Calculated properties

PET-OMat-S (machine-learned potential) gives Ca3MgCu2 in P4/mmm (ε_biax = -1% in the (100) plane) an energy relative to the unstrained cell of 0.774 meV/atom and a mean in-plane stress, positive in tension of -0.494 GPa.
r2SCAN gives Fr2AgAsCl6 in Fm-3m (ε_biax = -1.2% in the (001) plane) an energy relative to the unstrained cell of 1.304 meV/atom and a mean in-plane stress, positive in tension of -0.629 GPa.
PBEsol gives KTaO3 in Pm-3m (+1.5% biaxial strain in the (110) plane) an energy relative to the unstrained cell of 6.671 meV/atom and a mean in-plane stress, positive in tension of 5.734 GPa.
WC predicts that Ca4PCl5 in C2/m ([100] axis strained uniaxially by +1%) has an energy relative to the unstrained cell of 0.504 meV/atom and a uniaxial stress, positive in tension of 0.588 GPa.
r2SCAN gives Na2PbI4 in Cmmm (ε_biax = +2.4% in the (001) plane) an energy relative to the unstrained cell of 3.019 meV/atom and a mean in-plane stress, positive in tension of 0.492 GPa.
PBEsol predicts that Cu2ZnI4 in I-42m ([100] axis strained uniaxially by +1%) has an energy relative to the unstrained cell of 0.198 meV/atom and a uniaxial stress, positive in tension of 0.214 GPa.
r2SCAN predicts that Pb4CdSTe4 in R3m (+3.6% shear strain between [11-20] and [1-100]) has an energy relative to the unstrained cell of 1.659 meV/atom and a shear stress of 0.465 GPa.
MS0 gives SnSi7 in R3m (ε_biax = -2% in the (0001) plane) an energy relative to the unstrained cell of 12.43 meV/atom and a mean in-plane stress, positive in tension of -4.647 GPa.
PBEsol gives Mg3SSe2 in Immm (+1% biaxial strain in the (001) plane) an energy relative to the unstrained cell of 1.704 meV/atom and a mean in-plane stress, positive in tension of 1.439 GPa.
mBEEF gives In2GaP3 in I-4m2 (ε_biax = -0.75% in the (001) plane) an energy relative to the unstrained cell of 0.834 meV/atom and a mean in-plane stress, positive in tension of -0.902 GPa.
SevenNet-0+D3(BJ) (machine-learned potential) gives copper metasilicate (CuSiO3) in Pmma (under biaxial strain of +1% in the (001) plane, other dimensions fixed) (remark: not the ground state) an energy relative to the unstrained cell of 1.323 meV/atom and a mean in-plane stress, positive in tension of 1.830 GPa.
r2SCAN gives PbSi5 in C2/m (ε_biax = -1.2% in the (001) plane) an energy relative to the unstrained cell of 3.688 meV/atom and a mean in-plane stress, positive in tension of -2.177 GPa.
rVV10 predicts that SiSSe in C2/m (ε_biax = -3% in the (001) plane) has an energy relative to the unstrained cell of 11.33 meV/atom and a mean in-plane stress, positive in tension of -2.444 GPa.
PBEsol predicts that LaHS2 in P2_1/m ([100] axis strained uniaxially by -3%) has an energy relative to the unstrained cell of 3.932 meV/atom and a uniaxial stress, positive in tension of -1.898 GPa.
PBEsol predicts that Rb2AuH5 in I4mm (ε_biax = +3.6% in the (001) plane) has an energy relative to the unstrained cell of 3.274 meV/atom and a mean in-plane stress, positive in tension of 0.740 GPa.
r2SCAN predicts that zinc-blende InP in F-43m (+1.2% shear strain between [110] and [001]) has an energy relative to the unstrained cell of 0.531 meV/atom and a shear stress of 0.550 GPa.
r2SCAN gives wurtzite indium arsenide in P6_3mc ([0001] axis strained uniaxially by -1.6%) an energy relative to the unstrained cell of 2.339 meV/atom and a uniaxial stress, positive in tension of -1.643 GPa.
LDA gives indium tantalate (InTaO4) in Cmmm ([100] axis strained uniaxially by -1%) an energy relative to the unstrained cell of 1.897 meV/atom and a uniaxial stress, positive in tension of -4.540 GPa.
r2SCAN gives In2Ga2As3Sb in P3m1 ([1-100] axis strained uniaxially by -1.6%) an energy relative to the unstrained cell of 1.603 meV/atom and a uniaxial stress, positive in tension of -1.257 GPa.
Stillinger-Weber (force field) gives CdZn2S2Se in C222 (ε_biax = +1% in the (001) plane) (remark: doubtful: it relaxed to a cell whose proportions differ from the given one's by over 8%) an energy relative to the unstrained cell of 1.627 meV/atom and a mean in-plane stress, positive in tension of 1.200 GPa.
r2SCAN predicts that post-perovskite calcium stannate ([100] axis strained uniaxially by -1%) has an energy relative to the unstrained cell of 1.336 meV/atom and a uniaxial stress, positive in tension of -3.530 GPa.
PET-MAD-S 1.6 (machine-learned potential) predicts that ScIn2GaN4 in C2/m (-1.5% biaxial strain in the (010) plane) has an energy relative to the unstrained cell of 6.689 meV/atom and a mean in-plane stress, positive in tension of -6.420 GPa.
MACE-MPA-0 (machine-learned potential) predicts that Co3N in P6322 (+0.75% uniaxial strain along [0001]) has an energy relative to the unstrained cell of 0.372 meV/atom and a uniaxial stress, positive in tension of 1.689 GPa.
BEEF-vdW predicts that InGaSTe in P-3m1 (-1.5% biaxial strain in the (0001) plane, other dimensions held) has an energy relative to the unstrained cell of 3.310 meV/atom and a mean in-plane stress, positive in tension of -1.084 GPa.
GFN1-xTB (tight binding) gives Ti3C2N in P-3m1 ([1-100] axis strained uniaxially by +0.8%) an energy relative to the unstrained cell of 0.675 meV/atom and a uniaxial stress, positive in tension of 2.593 GPa.
GFN1-xTB (tight binding) gives Sn3GeSi6 in R3m (+2.25% shear deformation between [0001] and [11-20]) an energy relative to the unstrained cell of 0.935 meV/atom and a shear stress of 0.538 GPa.
r2SCAN+D3(BJ)-ATM predicts that MgHg3SeTe3 in R3m (ε_biax = -1.6% in the (0001) plane) has an energy relative to the unstrained cell of 3.980 meV/atom and a mean in-plane stress, positive in tension of -1.213 GPa.
PBEsol predicts that Tl2H2I3Br in Fmm2 (ε_biax = -0.5% in the (001) plane) has an energy relative to the unstrained cell of 0.146 meV/atom and a mean in-plane stress, positive in tension of -0.154 GPa.
GFN1-xTB (tight binding) gives SiGe in P4322 (+2.4% uniaxial strain along [001], other dimensions held) an energy relative to the unstrained cell of 4.763 meV/atom and a uniaxial stress, positive in tension of 2.712 GPa.
optB88-vdW gives Nb2O2IBr3 in P1 (+3% strain along the [010] axis, no transverse cell relaxation) an energy relative to the unstrained cell of 6.700 meV/atom and a uniaxial stress, positive in tension of 2.901 GPa.
r2SCAN+D3(BJ)-ATM gives monoclinic Cu2GeS3 in Cc (+1.5% biaxial strain in the (001) plane) an energy relative to the unstrained cell of 4.303 meV/atom and a mean in-plane stress, positive in tension of 2.493 GPa.
SevenNet-l3i5 (machine-learned potential) predicts that PdIn in Pm-3m ([110] axis strained uniaxially by +1.6%) has an energy relative to the unstrained cell of -0.108 meV/atom and a uniaxial stress, positive in tension of -0.177 GPa.